{"compound": "Mg5Rh2ZnIn2", "space_group": "P4/mbm", "method": "r²SCAN", "maximum ρλ over the transport axes [×10⁻¹⁶ Ω m²]": 23.0}